Ni8GeSi7 (Pm) (+4.5% strain along [100], no Poisson relaxation) was studied in DFT-PBE, where its density of states within about 0.4 eV of the Fermi level equals 0.306 states/eV per atom and its uniaxial stress, positive in tension equals 10.01 GPa.
Within HSE06@PBE, a two-dimensional (2D) nanosheet of InGaS2 (remark: doubtful) is found to have an electron affinity of 4.1 eV.
Within DFT-PBE, Ag2CuSn (Pm) (+1.2% [010] uniaxial strain) (remark: doubtful) is found to have an energy relative to the unstrained cell of 0.423 meV/atom.
Within DFT-PBE, Pt3TeSe5 (P3m1) (biaxial ε_∥ = +4.5%, (0001) plane) (remark: doubtful: the average over energy may be far from the value at the Fermi level itself, and can even change the other way) is found to have a density of states within about 0.2 eV of the Fermi level of 0.285 states/eV per atom.
Within DFT-PBE, ZnSiAsSb (R3m) (biaxial ε_∥ = -1%, (0001) plane) is found to have a volume of 25 Å³ per atom.
Cs2SnI6 double perovskite (-1% [001] uniaxial strain) was studied in DFT-PBEsol (remark: without LO-TO splitting), where its highest zone-center phonon equals 158 cm⁻¹.
NbSiC2 (P6_3mc) was studied in PET-OMAD-S (machine-learned potential), where its shear modulus (Hill average) equals 77.12 GPa, its Young's modulus (Hill average) equals 204.4 GPa, its elastic constant C11 equals 324.2 GPa, its elastic constant C12 equals 107.6 GPa, its elastic constant C13 equals 136.8 GPa and its elastic constant C33 equals 350.5 GPa.
Within optB88-vdW, TiNbAlC (P-6m2) (+1% biaxial strain parallel to (0001), zero out-of-plane strain) is found to have a density of states within about 0.2 eV of the Fermi level of 0.367 states/eV per atom, an energy relative to the unstrained cell of 3.382 meV/atom and a mean in-plane stress, positive in tension of 3.750 GPa.